Calculated properties

* tetragonal Au₂O₈SSe (P-4, no. 81): SOGGA AuSO₄–AuSeO₄ mixing energy (I-4 endmembers as reference) 4.342 meV atom⁻¹